With RPBE, we obtain for the Li5Cu2Si2 (0001) surface in P-3m1 an E_ads(H) from RPBE of 0.39 eV, an energy of adsorption of OH (GGA-RPBE) of -0.54 eV and a RPBE adsorption energy difference ΔE_H − ΔE_OH of 0.94 eV.